Calculated properties

When Ti2W2Co2NiPt (#65) is calculated with hybrid DFT (HSE06) (remark: doubtful: it includes the strain energy of another functional's geometry), the formation energy is 0.00 eV/atom. We ran SevenNet-0 (machine-learned potential) on Sc6AlGaO (#129) and found that its formation energy is -1.01 eV/atom. We ran hybrid DFT (HSE06) on FeCo2Rh (#119) (remark: doubtful: it relaxed to a cell whose proportions differ from the given one's by over 8%) and found that its formation energy is -0.29 eV/atom. We ran PET-OMat-S (machine-learned potential) on Mo2Ru3Co3 (#38) and found that its formation energy is -0.02 eV/atom. When ordered In0.5Al0.5Te (#140) is calculated with DFT (PBEsol), the formation energy is -0.34 eV/atom. We ran RPA@r2SCAN on yttrium disilicide (#12) and found that its formation energy is -0.54 eV/atom. We ran SCAN on Ba3Mg2Cu2Bi4 (#164) (remark: doubtful: it includes the strain energy of another functional's geometry) and found that its formation energy is -0.69 eV/atom. We ran r2SCAN+rVV10 on Mo5Ni (#12) (remark: doubtful: it includes the strain energy of another functional's geometry) and found that its formation energy is 0.28 eV/atom. We ran SCAN on AgAlPbSe4 (#82) (remark: doubtful: it includes the strain energy of another functional's geometry) and found that its formation energy is -0.45 eV/atom. When MgRh4Al3 (#141) is calculated with PET-MAD-S 1.6 (machine-learned potential), the formation energy is -1.05 eV/atom. We ran DFT (r2SCAN) on YAl2Ga6 (P6/mmm) and found that its formation energy is -0.07 eV/atom. When BiInSe3 (R3m) is calculated with DFT-LDA, the formation energy is -0.48 eV/atom. We ran WC on Tl2MnF4 (#139) and found that its formation energy is -2.14 eV/atom. When Pb5CdSe6 (#12) is calculated with DFT-LDA (remark: doubtful: it includes the strain energy of another functional's geometry), the formation energy is -0.48 eV/atom. We ran MS1 on Cr6SnP (Pm-3) and found that its formation energy is 0.20 eV/atom. When In7GaAs5Sb3 (#160) is calculated with DFT (PBEsol), the formation energy is -0.14 eV/atom.